DFT results

Compound; Symmetry; Case; Functional; Remark; Total magnetization of the cell [μB]; Largest local spin magnetic moment μ_spin [μB]
As4 Ga4 In1 N1; R3m, rhombohedral; neutral Ga monovacancy (site 1 of 4), cell size N_atoms = 40; r2SCAN meta-GGA; doubtful; 0.192; 0.036